[r²SCAN+rVV10] BaSrPb2Sn2 in P2/m: volume = 34.8 Å³ per atom
[r²SCAN] FeRhAl2 in P4/mmm: volume = 12.9 Å³ per atom
[r²SCAN] Sc4CS4 in C2/m: volume = 18.4 Å³ per atom
[r²SCAN+rVV10] NiTiTe2 in P3m1: volume = 23.6 Å³ per atom